DFT results

formula  space group  functional  remark  result
MgScRh4  F-43m  TM  -  density of states within about 0.2 eV of the Fermi level 0.768 states/eV per atom
MgCd2Pd3Zn2  Immm  rev-vdW-DF2  doubtful: it includes the strain energy of another functional's geometry  formation energy -0.41 eV/atom
TiGaSb  P4/nmm  PET-OMat-S (machine-learned potential)  -  elastic constant C44 40.87 GPa; Poisson's ratio (Hill average) 0.298; longitudinal speed of sound in a polycrystal 4.513 km/s; transverse speed of sound in a polycrystal 2.420 km/s; elastic Debye temperature 299.2 K
TiTa2Mo3  Cmm2  r2SCAN+SOC  -  density of states within about 0.2 eV of the Fermi level 0.978 states/eV per atom
Bi2ScAlO6  R3  PBEsol  -  volume 12.2 Å³/atom
Mg2PtAg  P4/mmm  r2SCAN  -  density of states within about 0.2 eV of the Fermi level 0.333 states/eV per atom; mean Fermi velocity 8.308 10⁵ m/s; shear modulus (Hill average) 30.97 GPa; Young's modulus (Hill average) 83.43 GPa; elastic constant C11 116.5 GPa; elastic constant C12 77.62 GPa
ordered Ga0.5Al0.5As0.75Sb0.25  C2  LDA  without LO-TO splitting  highest zone-center phonon 357 cm-1
SnPb4SeTe4  C2/m  SG4  -  volume 31.6 Å³/atom